PET-OMat-S (machine-learned potential) gives As<sub>2</sub>Ga<sub>2</sub>In<sub>2</sub>PSb [Pmm2] a min. optical phonon freq. at Γ (imag. as negative) of 49.85 cm-1.
DFT-LDA predicts that Ag<sub>7</sub>Li [Fm-3m] has a min. optical phonon freq. at Γ (imag. as negative) of 68.12 cm-1.
SevenNet-l3i5 (machine-learned potential) gives AsGa<sub>3</sub>NP [P3m1] a min. optical phonon freq. at Γ (imag. as negative) of 37.53 cm-1.
GGA-PBEsol gives a two-dimensional (2D) nanosheet of GaS<sub>2</sub>Tl (biaxial strain ε<sub>∥</sub> = -1%) a min. optical phonon freq. at Γ (imag. as negative) of 47.38 cm-1.
GFN1-xTB (tight binding) gives Al<sub>2</sub>As<sub>5</sub>Ga<sub>4</sub>P [P3m1] a min. optical phonon freq. at Γ (imag. as negative) of 31.15 cm-1.
r²SCAN predicts that HfS<sub>4</sub>Sn [Imma] has a min. optical phonon freq. at Γ (imag. as negative) of 36.35 cm-1.
MACE-MPA-0 (machine-learned potential) predicts that IrO<sub>8</sub>Ru<sub>3</sub> [Cmmm] has a min. optical phonon freq. at Γ (imag. as negative) of 142.7 cm-1.
GGA-PBE predicts that ordered Cd<sub>0.5</sub>Hg<sub>0.5</sub>S [P-4m2] has a min. optical phonon freq. at Γ (imag. as negative) of 34.17 cm-1.
PBEsol+D3 gives ordered CdS<sub>0.5</sub>Se<sub>0.5</sub> [P4/mmm] (+1.6% strain along the [001] axis, no transverse cell relaxation) a min. optical phonon freq. at Γ (imag. as negative) of 41.17 cm-1.
MEAM (force field) predicts that Co<sub>2</sub>Fe<sub>2</sub>MnNi<sub>7</sub> [Amm2] has a min. optical phonon freq. at Γ (imag. as negative) of 113.0 cm-1.
rigid-ion Morse (force field) predicts that pyrite-type SnO2 [Pa-3] has a min. optical phonon freq. at Γ (imag. as negative) of 129.3 cm-1.
PBE+D3(BJ) gives Hf<sub>3</sub>SSe<sub>5</sub> [P3m1] (under 4 GPa) a min. optical phonon freq. at Γ (imag. as negative) of 29.90 cm-1.
r²SCAN gives Na4HgAs2 [R-3m] (on the lattice of Na4HgP2) a min. optical phonon freq. at Γ (imag. as negative) of 26.05 cm-1, a ⟨ε<sub>∞</sub>⟩ of 5.896 and a long-wavelength refractive index n<sub>∞</sub> averaged over polarisation directions of 2.428.
PET-OMat-S (machine-learned potential) gives MoNbRu<sub>2</sub> [P4mm] a min. optical phonon freq. at Γ (imag. as negative) of 105.6 cm-1.
GGA-PBEsol gives N<sub>2</sub>VZr [P-3m1] a min. optical phonon freq. at Γ (imag. as negative) of 183.9 cm-1.
GGA-PBE predicts that CrTaO4 [Cmmm] (-3% biaxial strain in the (001) plane) has a min. optical phonon freq. at Γ (imag. as negative) of -42.56 cm-1.
DFT-LDA predicts that MoCrS4 [P-6m2] (+1.2% biaxial strain in the (0001) plane) has a min. optical phonon freq. at Γ (imag. as negative) of 41.42 cm-1.
GGA-PBE gives Al<sub>2</sub>GaInO<sub>6</sub> [R3] a min. optical phonon freq. at Γ (imag. as negative) of 154.5 cm-1, a ⟨ε<sub>∞</sub>⟩ of 4.021, a long-wavelength refractive index n<sub>∞</sub> averaged over polarisation directions of 2.005 and a birefringence (n<sub>e</sub> − n<sub>o</sub>) of -0.047.
PET-MAD-S 1.6 (machine-learned potential) predicts that CNZr<sub>2</sub> [P4/mmm] (+2.25% strain along the [100] axis, no transverse cell relaxation) has a min. optical phonon freq. at Γ (imag. as negative) of 184.4 cm-1.
GGA-PBEsol gives wurtzite MgTe [P6<sub>3</sub>mc] a min. optical phonon freq. at Γ (imag. as negative) of 36.35 cm-1, a ⟨ε<sub>∞</sub>⟩ of 5.574, a long-wavelength refractive index n<sub>∞</sub> averaged over polarisation directions of 2.361 and a birefringence (n<sub>e</sub> − n<sub>o</sub>) of 0.027.
GGA-PBE gives AgBiO2 [R-3m] a min. optical phonon freq. at Γ (imag. as negative) of 36.11 cm-1, a ⟨ε<sub>∞</sub>⟩ of 6.446, a long-wavelength refractive index n<sub>∞</sub> averaged over polarisation directions of 2.539 and a birefringence (n<sub>e</sub> − n<sub>o</sub>) of -0.291.
PET-OMat-S (machine-learned potential) gives ordered Mg<sub>0.5</sub>Zn<sub>0.5</sub>F<sub>2</sub> [I4<sub>1</sub>/a] a min. optical phonon freq. at Γ (imag. as negative) of -106.2 cm-1.
GGA-PBE gives ordered Sn<sub>0.2</sub>Si<sub>0.8</sub>C [I-4m2] (+1.5% biaxial strain in (001), no Poisson relaxation) a min. optical phonon freq. at Γ (imag. as negative) of 140.2 cm-1.
SevenNet-0 (machine-learned potential) gives Cu<sub>3</sub>Mg<sub>2</sub>O<sub>5</sub> [R3m] a min. optical phonon freq. at Γ (imag. as negative) of 41.07 cm-1.